Relaxed structures from a DFT study of the aqueous equilibrium [Mo(H2O)6]³⁺ + C2H6O7P2²⁻ ⇌ [Mo(C2H6O7P2)(H2O)4]⁺ + 2 H2O; ligand, in any protonation state: 1-hydroxyethane-1,1-diphosphonate

They can include metastable forms and fragments. Learned potentials proposed many of the starting structures.

A dissolved species (2 C, 14 H, 1 Mo, 11 O and 2 P atoms, charge +1, quartet), relaxed in B3LYP-D4 in a continuum of water:
30
pbc="F F F"
Mo 0.961 1.429 0.299
O 1.426 -0.421 -0.468
P 0.691 -1.701 -0.891
O 0.881 -2.146 -2.293
O 1.188 -2.876 0.082
C -1.104 -1.489 -0.455
C -1.932 -2.66 -0.983
O -1.224 -1.387 0.98
P -1.731 0.12 -1.12
O -0.974 1.235 -0.384
O -1.699 0.129 -2.602
O -3.253 0.209 -0.637
H -1.549 -3.606 -0.569
H -2.982 -2.543 -0.679
H -1.882 -2.714 -2.078
O 0.269 0.515 2.11
O 0.498 3.421 1.042
O 1.631 2.326 -1.555
O 2.981 1.66 1.073
H 1.282 -2.622 1.017
H -1.188 -2.276 1.372
H -3.373 0.325 0.322
H 0.956 0.178 2.71
H -0.303 -0.263 1.856
H -0.261 3.508 1.645
H 1.221 3.938 1.438
H 1.606 1.741 -2.333
H 1.194 3.153 -1.826
H 3.081 1.899 2.011
H 3.592 0.919 0.916

A dissolved species (2 C, 16 H, 1 Mo, 12 O and 2 P atoms, charge +1, quartet), relaxed in B3LYP-D4 in a continuum of water:
33
pbc="F F F"
Mo -1.628 1.122 0.318
O 0.179 0.481 1.001
P 0.815 -0.902 1.222
O -0.155 -1.926 1.724
O 2.027 -0.704 2.229
C 1.62 -1.386 -0.371
C 2.453 -2.656 -0.19
O 0.604 -1.599 -1.369
P 2.711 0.009 -0.957
O 3.582 -0.469 -2.073
O 1.67 1.117 -1.557
O 3.317 0.614 0.279
H 1.818 -3.471 0.193
H 2.876 -2.961 -1.158
H 3.276 -2.496 0.518
O -2.478 -0.514 1.43
O -3.522 1.898 -0.412
O -1.857 2.396 2.051
O -1.511 -0.048 -1.457
O -0.472 2.629 -0.684
H -1.885 1.953 2.918
H -0.707 -0.651 -1.492
H -1.767 -1.188 1.623
H 0.371 2.219 -1.007
H -4.016 1.371 -1.063
H 0.283 -2.514 -1.309
H 1.472 0.968 -2.498
H -4.173 2.213 0.24
H 2.713 -0.141 1.77
H -2.287 -0.593 -1.67
H -1.223 3.13 2.144
H -0.871 3.092 -1.44
H -3.232 -0.992 1.044

A dissolved species (2 C, 14 H, 1 Mo, 11 O and 2 P atoms, charge +1, quartet), relaxed in B3LYP-D4 in a continuum of water:
30
pbc="F F F"
Mo 1.435 -0.847 -0.393
O 0.914 0.534 1.07
P -0.053 1.725 1.042
O -0.03 2.628 2.217
O 0.358 2.487 -0.326
C -1.771 1.078 0.676
C -2.648 1.151 1.925
O -2.389 1.887 -0.327
P -1.697 -0.675 0.072
O -0.563 -0.764 -0.97
O -1.589 -1.662 1.191
O -3.079 -0.913 -0.681
H -2.768 2.201 2.226
H -3.64 0.726 1.714
H -2.195 0.595 2.756
O 1.946 0.761 -1.737
O 0.941 -2.383 1.027
O 3.513 -0.897 0.243
O 1.903 -2.342 -1.889
H 0.092 3.421 -0.391
H -1.794 1.993 -1.088
H -3.278 -0.279 -1.394
H 1.786 0.605 -2.683
H 1.462 1.585 -1.495
H -0.038 -2.301 1.233
H 1.1 -3.3 0.745
H 4.163 -0.454 -0.329
H 3.899 -1.759 0.48
H 2.772 -2.303 -2.325
H 1.247 -2.498 -2.591

A dissolved species (2 C, 14 H, 1 Mo, 11 O and 2 P atoms, charge +1, quartet), relaxed in B3LYP-D4 in a continuum of water:
30
pbc="F F F"
Mo 0.616 1.073 -1.195
O -0.491 -0.687 -1.288
P -0.296 -1.837 -0.275
O 1.144 -2.214 -0.088
O -1.199 -3.061 -0.742
C -1.122 -1.352 1.323
C -0.515 -2.155 2.474
O -2.517 -1.64 1.276
P -0.917 0.486 1.547
O 0.404 0.899 0.876
O -2.142 1.165 1.02
O -0.803 0.789 3.102
H 0.546 -1.911 2.609
H -0.604 -3.232 2.271
H -1.056 -1.925 3.403
O 0.808 1.197 -3.353
O 1.723 2.931 -1.019
O 2.389 -0.137 -1.118
O -1.243 2.158 -1.282
H -0.806 -3.61 -1.444
H -2.97 -0.956 0.754
H 0.032 0.534 3.535
H 1.66 0.941 -3.747
H 0.544 2.027 -3.788
H 2.044 3.168 -0.132
H 2.465 3.085 -1.63
H 3.131 0.219 -0.6
H 2.128 -1.014 -0.701
H -1.773 1.933 -0.464
H -1.179 3.127 -1.323

A dissolved species with 12 outer waters (2 C, 38 H, 1 Mo, 23 O and 2 P atoms, charge +1, quartet), relaxed in B3LYP-D4 in a continuum of water:
66
pbc="F F F"
Mo -0.502 0.321 -0.688
O -1.305 -1.604 -0.909
P -1.031 -2.749 0.103
O 0.437 -2.867 0.436
O -1.635 -4.073 -0.48
C -2.048 -2.443 1.628
C -1.462 -3.232 2.799
O -3.387 -2.893 1.414
P -2.112 -0.61 1.965
O -0.828 0.015 1.377
O -3.387 -0.093 1.367
O -2.09 -0.387 3.516
H -0.454 -2.876 3.048
H -1.404 -4.3 2.544
H -2.107 -3.113 3.68
O -0.189 0.58 -2.787
O 0.303 2.308 -0.344
O 1.443 -0.566 -0.446
O -2.507 1.078 -0.888
H -1.217 -4.377 -1.378
H -3.888 -2.181 0.98
H -1.17 -0.413 3.98
H 0.76 0.482 -3.054
H -0.553 1.419 -3.202
H 0.496 2.424 0.623
H 1.183 2.462 -0.814
H 2.075 -0.04 0.14
H 1.294 -1.463 -0.04
H -3.032 0.781 -0.097
H -2.541 2.067 -0.945
O -1.283 2.77 -3.781
H -1.554 3.249 -2.964
H -0.663 3.363 -4.232
O -0.014 0.838 7.07
H -0.411 1.721 7.006
H 0.834 0.984 7.52
O 2.676 2.509 -1.43
H 2.747 1.802 -2.107
H 3.011 3.344 -1.838
O 1.902 -3.99 -1.65
H 2.322 -3.247 -2.11
H 1.452 -3.581 -0.874
O 0.805 1.987 2.297
H 0.527 2.539 3.042
H 0.15 1.255 2.225
O 2.462 0.17 -2.932
H 2.35 -0.385 -2.132
H 2.985 -0.346 -3.564
O -1.608 -2.287 -3.588
H -1.063 -1.665 -4.093
H -1.539 -1.973 -2.658
O -0.55 -4.679 -2.72
H -0.857 -3.88 -3.213
H 0.388 -4.48 -2.479
O 3.044 1.007 0.919
H 2.403 1.408 1.543
H 3.104 1.654 0.182
O -1.931 3.67 -1.26
H -1.069 3.477 -0.83
H -2.258 4.5 -0.882
O 0.189 -0.432 4.672
H 0.152 0.062 5.531
H 0.822 0.055 4.12
O 3.561 4.892 -2.451
H 3.247 5.079 -3.351
H 4.528 4.949 -2.515

A dissolved species with 12 outer waters (2 C, 38 H, 1 Mo, 23 O and 2 P atoms, charge +1, quartet), relaxed in B3LYP-D4 in a continuum of water:
66
pbc="F F F"
Mo 0.171 0.487 -1.068
O -0.604 -1.385 -1.625
P -0.359 -2.643 -0.763
O 1.078 -2.814 -0.346
O -0.909 -3.834 -1.625
C -1.477 -2.541 0.727
C -1.047 -3.613 1.732
O -2.822 -2.825 0.361
P -1.382 -0.823 1.461
O -0.091 -0.165 0.915
O -2.609 -0.02 1.107
O -1.21 -1.061 2.997
H -0.044 -3.414 2.128
H -1.046 -4.599 1.245
H -1.76 -3.637 2.568
O 0.429 1.118 -3.1
O 0.95 2.393 -0.389
O 2.131 -0.404 -0.975
O -1.854 1.22 -1.156
H -0.654 -4.783 -1.332
H -3.121 -2.249 -0.381
H -1.358 -0.293 3.668
H 1.377 1.104 -3.383
H 0.049 2.024 -3.307
H 1.164 2.321 0.589
H 1.806 2.658 -0.835
H 2.75 0.038 -0.312
H 2.004 -1.352 -0.705
H -2.345 0.828 -0.384
H -1.926 2.195 -1.076
O -0.542 2.972 3.625
H -1.254 2.998 2.926
H -0.554 3.837 4.062
O 1.425 1.763 2.145
H 0.848 2.283 2.753
H 0.898 0.96 1.935
O 3.708 0.97 0.631
H 3.787 1.724 0.009
H 3.089 1.291 1.317
O 1.945 -5.271 0.442
H 2.798 -5.456 0.02
H 1.715 -4.346 0.173
O -3.429 -1.381 -1.947
H -3.825 -0.511 -1.787
H -2.473 -1.199 -2.051
O 3.098 0.819 -3.304
H 3.65 0.462 -4.016
H 3.013 0.113 -2.63
O -1.563 0.743 4.762
H -1.148 1.596 4.469
H -1.088 0.482 5.567
O 3.336 2.841 -1.468
H 3.389 2.245 -2.251
H 3.669 3.706 -1.75
O -0.745 3.457 -3.495
H -0.993 3.725 -2.582
H -0.172 4.169 -3.822
O -0.233 -6.203 -0.876
H 0.616 -6.008 -0.397
H 0.015 -6.758 -1.631
O -1.328 3.878 -0.749
H -0.406 3.625 -0.516
H -1.43 4.821 -0.55
O -2.452 2.765 1.755
H -2.526 1.802 1.578
H -2.129 3.151 0.917
